{"compound": "Ta4Ir", "space_group": "I4/m", "system": "dilute Cu solute", "method": "r2SCAN", "heat of solution of Cu [eV]": -0.01, "heat of solution of Cu at saturation [eV]": -0.01, "change of volume by one atom of Cu [Å³]": -0.3, "excess of the heat at saturation over that from the element [eV]": 0.00}
{"compound": "Al1 Cu1 Hg2 Se4", "space_group": "I-4", "method": "r2SCAN", "electronic permittivity by r2SCAN": 11.91}
{"compound": "SrCu2GeS4", "space_group": "P3221", "method": "an optimally tuned hybrid with spin-orbit coupling", "calculated band gap [eV]": 2.64, "observed": "SrCu2GeS4 (trigonal): band gap 2.8 eV"}
{"compound": "(1 0 0)-oriented As2 Rh3 Th1 surface", "space_group": "C2/m", "method": "r2SCAN", "surface energy [J/m2]": 1.29}
{"compound": "Cd1 Mg2 Se3", "space_group": "Cc", "method": "r2SCAN+rVV10", "binding energy of a hydrogen-like donor [meV]": 51.7, "orbital radius of a hydrogen-like donor [Å]": 18.7, "static permittivity that screens a point charge": 7.5}
{"compound": "Bi4 Rh7 S4", "space_group": "C2/m", "method": "r2SCAN+rVV10", "shear modulus [GPa]": 33, "Young's modulus [GPa]": 91}
{"compound": "KCdCl3", "space_group": "Pnma", "method": "r2SCAN", "net moment [μB/atom]": 0.00}
{"compound": "AgHg2GaS4", "space_group": "Pmn21", "method": "HSE06", "calculated least direct gap [eV]": 1.30}
{"compound": "LaPt2Si2", "space_group": "P4/nmm", "system": "(201) surface", "method": "r2SCAN", "surface energy [J/m2]": 1.35}
{"compound": "TaRu2", "space_group": "Pnma", "system": "(103) surface", "method": "r2SCAN", "surface energy [J/m2]": 3.03}
{"compound": "anatase TiO2", "space_group": "I41/amd", "method": "r2SCAN+U", "shear modulus [GPa]": 62, "Young's modulus [GPa]": 170, "observed": "TiO2 (rutile, P42/mnm): shear modulus 112.04 GPa (single crystal, 298 K, Hill average from single-crystal constants, ultrasonic pulse), Young's modulus 283 GPa (ceramic)"}
{"compound": "(1 1 2)-oriented Pb1 Te2 surface", "space_group": "I4/mcm", "method": "PBEsol", "work function [eV]": 4.25}
{"compound": "Ni4 P2 Sc1", "space_group": "P42/mnm", "method": "LDA", "volume [Å³/atom]": 11.5}
{"compound": "inverse trirutile Cr2WO6", "space_group": "P42/mnm", "system": "neutral W-site vacancy, W-rich conditions", "method": "r2SCAN+U", "defect formation energy [eV]": 11.51}
{"compound": "Cu1 Rb1 Te2", "space_group": "P4/nmm", "method": "r2SCAN+rVV10", "bulk modulus [GPa]": 31}
{"compound": "Ba1 O3", "space_group": "Aea2", "method": "HSE06", "calculated least direct gap [eV]": 4.49}
{"compound": "ZnCr2O4", "space_group": "Fd-3m", "system": "(100) surface", "method": "r2SCAN", "adsorption energy of H by r2SCAN [eV]": -0.12}
{"compound": "P1 Pt1 Sc1", "space_group": "Pnma", "method": "r2SCAN", "surface energy of the lowest termination of the easiest face [J/m²]": 0.98, "work function of the lowest termination of the easiest face [eV]": 3.96}
{"compound": "Au1 O2 Tl1", "space_group": "R-3m", "method": "r2SCAN+rVV10", "net moment [μB/atom]": 0.00}
{"compound": "(01-15)-oriented N3 Sn2 Ti5 surface", "space_group": "R-3m", "method": "r2SCAN+rVV10", "work function [eV]": 3.84}
{"compound": "BaSbO2Cl", "space_group": "Cmcm", "method": "r2SCAN+rVV10, averaged at 300 K", "mean hole mass [mₑ]": 3.12}
{"compound": "Sc11Ga20TcO48", "space_group": "P1", "method": "r2SCAN", "energy of formation [eV/atom]": -2.60}
{"compound": "Ba4 Mg1", "space_group": "I4/mmm", "method": "r2SCAN", "density [g/cm³]": 3.30, "cohesive energy [eV/atom]": 2.00, "states at Fermi level [per eV per atom]": 0.82}
{"compound": "Na1 Zn12", "space_group": "I4/mmm", "method": "r2SCAN", "volume [Å³/atom]": 15.3}
{"compound": "Nb5Si2As", "space_group": "I4/mcm", "method": "r2SCAN", "shear modulus [GPa]": 121, "Young's modulus [GPa]": 303}
{"compound": "(2 0 -1)-oriented Cu2 Sn2 Sr1 surface", "space_group": "C2/m", "method": "r2SCAN", "surface energy [J/m2]": 0.89}
{"compound": "Cu1 La1", "space_group": "Pnma", "method": "RPBE", "remark": "−0.74 eV on another face", "adsorption energy of H by RPBE [eV]": -0.448}
{"compound": "(1 0 0)-oriented ordered Ta0.5Nb0.5O2 surface", "space_group": "I41", "method": "r2SCAN", "surface energy [J/m2]": 1.23}
{"compound": "Bi1 La2 O5", "space_group": "P21/c", "method": "HSE06", "energy of formation [eV/atom]": -2.53}
{"compound": "antiperovskite Ca3BiN", "method": "r2SCAN+rVV10", "calculated least direct gap [eV]": 0.69, "calculated band gap with spin-orbit coupling [eV]": 0.35}
{"compound": "As1 Cr1 Ti1", "space_group": "P-62m", "system": "ISPIN = 1", "method": "r2SCAN", "bulk modulus [GPa]": 190}
{"compound": "Mn1 P2 W1", "space_group": "P21/m", "method": "r2SCAN", "net moment [μB/atom]": 0.00}